| Compound | Symmetry | Case | Functional | Remark | Result |
|---|---|---|---|---|---|
| HfInZnZr | P4mm, No. 99 | same cell size and shape as HfTiZnIn | DFT (r2SCAN) | - | DOS near E_F (about ±0.2 eV) 0.744 states/eV per atom; ⟨v_F⟩ 3.216 10⁵ m/s |
| Au₄Cu₂Ni | I4/mmm, No. 139 | - | hybrid DFT (HSE06) | - | DOS near E_F (about ±0.2 eV) 0.256 states/eV per atom |
| Ge₂Si₂TaTi₃ | Pmmm, No. 47 | - | hybrid DFT (HSE06) | - | DOS near E_F (about ±0.2 eV) 0.448 states/eV per atom |
| GeZr | Fm3̄m, No. 225 | - | DFT-LDA | - | DOS near E_F (about ±0.2 eV) 0.246 states/eV per atom; ⟨v_F⟩ 4.799 10⁵ m/s; free-carrier plasma energy averaged over all directions 2.787 eV; direction-averaged ρλ 33.07 10⁻¹⁶ Ω m² |
| NiRhTa | P6₃/mmc, No. 194 | - | DFT (r2SCAN) | doubtful | DOS near E_F (about ±0.2 eV) 0.381 states/eV per atom |
| TiAlCu2 | P4/nmm | - | hybrid DFT (HSE06) | - | DOS near E_F (about ±0.2 eV) 0.456 states/eV per atom |
| YScAsTe | R3m | - | hybrid DFT (HSE06) | - | DOS near E_F (about ±0.2 eV) 0.448 states/eV per atom; ⟨v_F⟩ 4.297 10⁵ m/s |
| NbRu2Ge | Fm-3m | - | hybrid DFT (HSE06) | - | DOS near E_F (about ±0.2 eV) 1.131 states/eV per atom; ⟨v_F⟩ 2.305 10⁵ m/s |
| WCo | P4/mmm | - | hybrid DFT (HSE06) | - | DOS near E_F (about ±0.2 eV) 0.356 states/eV per atom; ⟨v_F⟩ 8.650 10⁵ m/s |
| Ni2In | Fd-3m | - | PBEsol+SOC | - | DOS near E_F (about ±0.2 eV) 1.301 states/eV per atom |
| Y3Zn2Ga | P4/mmm | - | r2SCAN+SOC | - | DOS near E_F (about ±0.2 eV) 0.750 states/eV per atom |
| HfAl3 | Pm-3m | at 12 GPa | DFT-LDA | - | DOS near E_F (about ±0.2 eV) 0.391 states/eV per atom; ⟨v_F⟩ 8.577 10⁵ m/s |
| N₂Sc₃ | R3̄m, No. 166 | - | DFT (PBEsol) | - | DOS near E_F (about ±0.2 eV) 0.590 states/eV per atom; C11 292.6 GPa; C12 74.33 GPa; C13 39.46 GPa; C33 239.9 GPa; C44 -11.78 GPa |
| Bi₂HfRu₂Zr | P4̄m2, No. 115 | - | SCAN+rVV10 | - | DOS near E_F (about ±0.2 eV) 1.170 states/eV per atom |
| Ag₃CuHfZn | R3m, No. 160 | - | DFT (r2SCAN) | - | DOS near E_F (about ±0.2 eV) 0.252 states/eV per atom |
| AgVZr | P4/nmm, No. 129 | at 2.5 GPa | MS2 | - | DOS near E_F (about ±0.2 eV) 0.821 states/eV per atom |
| CoFeRhSi | F4̄3m, No. 216 | +1% [001] uniaxial strain | DFT (PBEsol) | - | DOS near E_F (about ±0.2 eV) 1.359 states/eV per atom; ⟨v_F⟩ 2.038 10⁵ m/s; spin polarisation of the electronic states near the Fermi level -69.87 %; largest local spin magnetic moment μ_spin 2.831 Bohr magnetons; E(ε) − E(0) -0.746 meV/atom; uniaxial normal stress (compression negative) -1.507 GPa |
| ZrV4W | F-43m | at 3 GPa | optB88-vdW | - | DOS near E_F (about ±0.2 eV) 1.419 states/eV per atom |
| Co₃NPt | Pm3̄m, No. 221 | (001)-plane biaxial strain: -2% | DFT (r2SCAN) | - | DOS near E_F (about ±0.2 eV) 0.753 states/eV per atom; spin polarisation of the electronic states near the Fermi level -79.36 %; largest local spin magnetic moment μ_spin 1.790 Bohr magnetons; E(ε) − E(0) 12.29 meV/atom; ⟨σ_∥⟩ (tension positive) -9.420 GPa |
| CoFeMnSn | Pmmm, No. 47 | - | DFT (PBEsol) | - | DOS near E_F (about ±0.2 eV) 1.003 states/eV per atom; ⟨v_F⟩ 1.824 10⁵ m/s; spin polarisation of the electronic states near the Fermi level -50.72 %; shear modulus (VRH average) 68.68 GPa; Young's modulus (Voigt–Reuss–Hill average) 181.0 GPa; largest local spin magnetic moment μ_spin 2.880 Bohr magnetons |
| Se₂Ta | R3̄m, No. 166 | [11̄00]–[112̄0] shear strain: +3.38% | rev-vdW-DF2 | - | DOS near E_F (about ±0.2 eV) 0.563 states/eV per atom; ⟨v_F⟩ 4.840 10⁵ m/s; E(ε) − E(0) 4.331 meV/atom; tangential stress 1.769 GPa |
| NbRu3 | P63/mmc | - | DFT-LDA | - | DOS near E_F (about ±0.2 eV) 1.319 states/eV per atom |
| PtRh₂Zn | I4/mmm, No. 139 | - | hybrid DFT (HSE06) | doubtful: the average over energy may be far from the value at the Fermi level itself, and can even change the other way | DOS near E_F (about ±0.2 eV) 0.465 states/eV per atom |
| Ga₃Mg₂Ru | R3̄m, No. 166 | - | DFT-LDA | - | DOS near E_F (about ±0.2 eV) 0.375 states/eV per atom |